Within DFT-r2SCAN, RuAsSe (space group P21/c) is found to have a calculated energy band gap of 0.72 eV.
CuZrHf (space group P4/nmm) was studied in DFT-HSE06, where its near-Fermi-level density of states (DOS, window half-width ≈ 0.2 eV) equals 0.440 states/eV per atom.